{"formula": "(V_O + H) near the interface of amorphous SiO₂ with overlying monoclinic HfO₂(001)", "case": "0.2 Å into the monoclinic HfO2 from interface 1", "xc": "DFT-HSE06", "remark": "one site in one model; the defect moves or rebonds away from this site; includes a wider rearrangement of the stack; its depth differs with its charge; not checked against measurements", "detachment energy of hydrogen as a free atom, with the charge state staying at +1 [eV]": 4.41, "detachment energy of hydrogen as a free atom, with the charge state staying at 0 [eV]": 1.87}